With B2GP-PLYP-D3(BJ)//ωB97X-D3(BJ), we obtain for the gas-phase dissociative electron attachment e⁻ + Hf(OEt)3 → Hf(OEt)2 + OEt⁻ (remark: not checked against measurements) a thermodynamic energy threshold E_thr at 0 K of 3.29 eV.
Calculations on the reaction Al(CH3)3* → Al(CH3)2* + CH3* on Al-terminated RuAl(100) precovered with 6.5 CH3 per nm² (1.07 nm² cell) with RPBE//rev-vdW-DF2 (remark: the layer rearranges into a higher form than its reference, and a lower one may exist; only an estimate, as no saddle converged) yield a saddle-point energy with respect to the gaseous reactant of 2.64 eV.
With r2SCAN, we obtain for O-substituted GaN (P63mc, N-site dopant fraction 1.39%, dopant density 6.1×10²⁰ cm⁻³) (periodic array of neutral dopants, at the undoped r2SCAN lattice, no spin-orbit coupling) (remark: the same calculation in HSE06 missed its lab check) a free-carrier optical mass for light polarised along c (rigid-band host, equal electron concentration) of 0.343 m₀ and an optical effective mass normal to c of the undoped host at the same electron density in the rigid-band approximation of 0.386 m₀.
Calculations on initially bare anatase TiO2(101), after replacing 1.7 O per nm² by 2 F each (1.16 nm² cell) with r2SCAN+rVV10 yield a mean net atomic charge (Bader) of added F with 2 Ti neighbors of -0.71 e and a r(F-Ti), average bond length for added F atoms bonded to 2 Ti of 1.988 angstrom.
With RPBE//rev-vdW-DF2, we obtain for the reaction SiFN(CH3)2* → N(CH3)2* + SiF* on Si-terminated PtSi(011) (axes b < a < c) a forward activation barrier from the adsorbed reactant of 0.43 eV.
With r2SCAN+rVV10, we obtain for rock salt AlN with Ca on 18.8% of the cation sites and compensating vacancies on 6.25% of the N sites (stress-free, one quasi-random Al39Ca9N45 cell) (remark: not checked against measurements) a unit-cell parameter a of 4.269 angstrom.
Calculations on an M-phase (P21/c) HfO2 (010) film with 4 layers of metal ions and vacuum on both sides (bare) with r2SCAN+rVV10 (remark: not checked against measurements; it may have no barrier to the lower form; only metastable; the k-mesh can miss a band edge) yield a depth of the bulk conduction band minimum below the mean vacuum level of the two faces of 3.58 eV.
With PBEsol (partly with r2SCAN force constants) + T-matrix and Boltzmann transport, we obtain for Ga(In) in InN (neutral, 1e20 defects/cm³) (remark: the same calculation in r2SCAN missed its lab check; the host's gap nearly or wholly closes in this functional) an average inverse relaxation time for phonon-defect scattering at 0.5 THz (force-constant change ΔK only) of 0.0044 ns⁻¹, an average inverse relaxation time for phonon-defect scattering at 1 THz (force-constant change ΔK only) of 0.072 ns⁻¹, an average inverse relaxation time for phonon-defect scattering at 1.5 THz (force-constant change ΔK only) of 0.40 ns⁻¹, an average inverse relaxation time for phonon-defect scattering at 2 THz (force-constant change ΔK only) of 1.5 ns⁻¹, an average inverse relaxation time for phonon-defect scattering at 3 THz (force-constant change ΔK only) of 17 ns⁻¹ and an average inverse relaxation time for phonon-defect scattering at 4 THz (force-constant change ΔK only) of 14 ns⁻¹.
Calculations on the surface reaction CH3O_ads → CH3_ads + O_ads on single-crystal Ru(0001) with rev-vdW-DF2 (remark: this method missed its lab check) yield a forward activation barrier from the adsorbed reactant of 1.27 eV.
With ωB97X-D3(BJ), we obtain for gaseous OPh⁺ (singlet, cation of: phenoxyl radical) a q_Hirshfeld(O) of -0.09 e, a Hirshfeld charge q of the C atom without C–H bonds of 0.18 e, a lowest sum of Hirshfeld atomic charges over one CH group of 0.11 e and a maximum Hirshfeld partial charge among the CH groups of 0.27 e.
Calculations on the gas-phase ion-pair formation e⁻ + ZrCl(OH)3 → ZrCl(OH)2⁺ + OH⁻ + e⁻ with PBE0-D3(BJ)//ωB97X-D3(BJ) (remark: not checked against measurements) yield a thermodynamic energy threshold E_thr at 0 K of 10.51 eV.
Calculations on a Ga atom (with a share of the trapped electrons; neighbours O at 1.88, 1.91 and 1.95 Å; nearest metal Ga at 2.56 Å; 1.7 Å from the defect) at an O vacancy (charge 0; the missing O was bonded to 1 In and 2 Ga; nearest metals Ga at 1.7 Å, Ga at 1.7 Å, In at 2.5 Å, In at 2.9 Å and Ga at 3.2 Å) in amorphous ternary oxide containing indium and gallium in a mole ratio of 1 to 1 with LAK ΔSCF on r2SCAN geometries (remark: not checked against measurements; a learned potential made the glass) yield a ΔBE(Ga 2p) relative to the Ga mean in the defect-free film of -0.62 eV.
Calculations on O_i defect in amorphous Ga-Zn oxide, cation ratio Ga:Zn = 5:1 (at a site where it rests at charge 0 as a peroxide ion, with O bonded to Ga at 2.06 Å, Ga at 2.07 Å, and O bonded to Ga at 1.93 Å, Ga at 2.06 Å, Fermi level at the conduction band minimum, against ½O2) with r2SCAN (remark: a learned potential made the glass; not checked against measurements, and a related check on crystals missed; a single hole may be bound too weakly; one site in one model) yield a ΔEf (charge -1) of -0.51 eV.
Calculations on the Σ57 (558)[1-10] symmetric tilt grain boundary in bcc Ta with PBEsol (remark: not checked against measurements; may depend on the cell's size) yield a work of separation per unit area of 4.91 J/m2.
Calculations on OH adsorbed on amorphous Al2O3 with 7.2 OH per nm² (coverage 0.90 per nm², reacted: OH2 (with H from the surface, on Al)) with r2SCAN+rVV10 (remark: not checked against measurements; one small patch, and a learned potential made the glass; the surface is metastable, as it has a lower form; other products may be lower) yield a reactive adsorption energy relative to the gas-phase molecule (negative = exothermic) of -1.53 eV.
With r2SCAN+rVV10, we obtain for the reaction O-H* + Ru(acac)2(CO)2 → O-Ru(acac)(CO)2* + Hacac (Ru(acac)2(CO)2 = bis(acetylacetonato)dicarbonylruthenium) at a full inhibitor layer of bis(dimethylamino)dimethylsilane (bound by SiMe2(NMe2)2 + H* → SiC4H12N* + C2H7N; 2.1 per nm²) on amorphous SiO2 surface bearing 4.1 OH groups per nm² (1.45 nm² cell) (remark: a structure isn't fully relaxed; one patch of a glass that a learned potential made; the slab has a lower form) a shorter forming-or-breaking H-O distance at the TS of 1.19 angstrom, a max of the two reacting H-O distances at the TS of 1.25 angstrom, a transition-state Ru···O separation, minimum of 3 reacting pairs of 2.11 angstrom and a reacting Ru-O distance at the transition state, longest of 3 of 3.49 angstrom.